Compound, Symmetry, System, Theory, Result
Au2 Y1 Zn1, Fm3̄m, 197Au nuclear gamma resonance (NGR) spectrum, r2SCAN meta-GGA, QS(Au) 0.00 mm/s
Mn2 Sn1, Pnma, 119Sn nuclear gamma resonance (NGR) spectrum, r2SCAN meta-GGA, QS(Sn) -0.73 mm/s; EFG tensor eigenvalue Vzz for Sn 8.77 ×10²¹ V/m²; asymmetry parameter η of the Sn EFG tensor 0.01
Au1 In1 Rh2, Fm3̄m, 197Au nuclear gamma resonance (NGR) spectrum, r2SCAN meta-GGA, QS(Au) 0.00 mm/s
Au1 Cu1 Ga1 Mg1, F4̄3m, 197Au nuclear gamma resonance (NGR) spectrum, r2SCAN meta-GGA, QS(Au) 0.00 mm/s
Au1 Cu1 Ga1 Sc1, F4̄3m, 197Au nuclear gamma resonance (NGR) spectrum, r2SCAN meta-GGA, QS(Au) 0.00 mm/s
Au1 Pt3, Pm3̄m, 197Au nuclear gamma resonance (NGR) spectrum, r2SCAN meta-GGA, QS(Au) 0.00 mm/s
Au2 Ca1 Sb1, Fm3̄m, 197Au nuclear gamma resonance (NGR) spectrum, r2SCAN meta-GGA, QS(Au) 0.00 mm/s
Ag1 Au1 Ca1 Sc1, F4̄3m, 197Au nuclear gamma resonance (NGR) spectrum, r2SCAN meta-GGA, QS(Au) 0.00 mm/s
CsCl-type LiAu, Pm3̄m, 197Au nuclear gamma resonance (NGR) spectrum, r2SCAN meta-GGA, QS(Au) 0.00 mm/s
Au1 Ni4 Y1, F4̄3m, 197Au nuclear gamma resonance (NGR) spectrum, r2SCAN meta-GGA, QS(Au) 0.00 mm/s
Au1 Lu1 Ni4, F4̄3m, 197Au nuclear gamma resonance (NGR) spectrum, r2SCAN meta-GGA, QS(Au) 0.00 mm/s